DFT results

Cu4AgAu3 in I4/mmm was studied in DFT (r2SCAN), where its absorption cross section per particle volume (C_abs/V) for a small sphere immersed in water, 400 to 700 nm equals 31 μm²/μm³ and its absorption cross section per particle volume (C_abs/V) for a small sphere immersed in water, 700 to 1350 nm equals 1.1 μm²/μm³.
Within DFT (r2SCAN), Hf3TiSi4 in Pm is found to have a PDOS(E_F) of hafnium 5d orbitals per eV per atom of Hf of 0.29, a PDOS(E_F) of titanium 3d orbitals per eV per atom of Ti of 0.48 and a PDOS(E_F) of silicon 3p orbitals per eV per atom of Si of 0.051.